Task: estimate the r²SCAN result for CuFeSeS (Pna21).
Answer: mass density 4.89 g/cm3, E_hull (compound itself excluded from the hull) 20 meV per atom and cohesive energy (E_coh) 3.95 eV/atom

Q: What does vdW-DF3-opt2 give for ScLiO (P4/nmm)?
A: The mass density is 2.94 g/cm3 and the total DOS at the Fermi energy is 0.427 per eV per atom.

Q: What does r²SCAN give for calcite-type CrBO₃?
A: The mass density is 4.25 g/cm3, the E_hull (compound itself excluded from the hull) is -35 meV per atom and the cohesive energy (E_coh) is 6.16 eV/atom.

Q: What does r²SCAN give for Ba4Zn3Ga5 (P-6m2)?
A: The mass density is 5.28 g/cm3, the E_hull (compound itself excluded from the hull) is 31 meV per atom, the cohesive energy (E_coh) is 2.66 eV/atom and the total DOS at the Fermi energy is 0.56 per eV per atom.

Task: estimate the r²SCAN+D3 result for Hg₂Cl (I4/mmm).
Answer: mass density 8.92 g/cm3

Task: estimate the PBE result for filled skutterudite Ru₄LaP₁₂.
Answer: mass density 5.70 g/cm3, E_hull (compound itself excluded from the hull) -23 meV per atom, cohesive energy (E_coh) 5.01 eV/atom and total DOS at the Fermi energy 0.28 per eV per atom

Q: What does r²SCAN+rVV10 give for AuPd₂RbS₄ (Cmmm)?
A: The mass density is 4.82 g/cm3, the E_hull (compound itself excluded from the hull) is 94 meV per atom and the cohesive energy (E_coh) is 3.72 eV/atom.

Q: What does r²SCAN+rVV10 give for LiPtAuZn (I4/mmm)?
A: The mass density is 13.62 g/cm3, the E_hull (compound itself excluded from the hull) is 32 meV per atom, the cohesive energy (E_coh) is 3.84 eV/atom and the total DOS at the Fermi energy is 0.23 per eV per atom.

Q: What does r²SCAN+rVV10 give for RbLaSe2 (R-3m)?
A: The mass density is 4.70 g/cm3, the E_hull (compound itself excluded from the hull) is -143 meV per atom and the cohesive energy (E_coh) is 4.69 eV/atom.

Task: estimate the PBE result for NiCl₂ (R3̄m).
Answer: mass density 3.05 g/cm3, E_hull (compound itself excluded from the hull) -207 meV per atom and cohesive energy (E_coh) 3.21 eV/atom
Experimentally, it has a density of 3.55 g/cm³ and a cohesive energy of 3.37 eV per atom (heats of formation).

Task: estimate the r²SCAN+U result for epsilon-Fe₂O₃.
Answer: mass density 4.97 g/cm3
In experiments on Fe2O3 (hematite, R-3c), the density is 5.26 g/cm³ (from specific gravity).

Q: What does r²SCAN give for AlCaLiF₆ (LiCAF)?
A: The mass density is 3.00 g/cm3, the E_hull (compound itself excluded from the hull) is -19 meV per atom and the cohesive energy (E_coh) is 5.26 eV/atom.
In experiments on it, the density is 2.99 g/cm³ (trigonal, 300 K).

Q: What does r²SCAN give for AuBa₂ (Pnma)?
A: The mass density is 6.53 g/cm3, the E_hull (compound itself excluded from the hull) is 45 meV per atom, the cohesive energy (E_coh) is 3.02 eV/atom and the total DOS at the Fermi energy is 1.14 per eV per atom.

Task: estimate the r²SCAN+rVV10 result for MgSe (I4̄3m).
Answer: mass density 2.62 g/cm3, E_hull (compound itself excluded from the hull) 175 meV per atom and cohesive energy (E_coh) 3.56 eV/atom
When MgSe (cubic) is measured, the density is 4.2 g/cm³. When MgSe (phase not stated) is measured, the cohesive energy is 662 kJ/mol (heats of formation).

Q: What does r²SCAN give for tetragonal LiYO2 (I41/amd)?
A: The mass density is 4.16 g/cm3 and the cohesive energy (E_coh) is 5.99 eV/atom.
In the lab, LiYO2 (phase not stated) shows a density of 4.12 g/cm³.

Task: estimate the r²SCAN+rVV10 result for NbMoCl8 (C2).
Answer: mass density 3.31 g/cm3, E_hull (compound itself excluded from the hull) 59 meV per atom and cohesive energy (E_coh) 3.72 eV/atom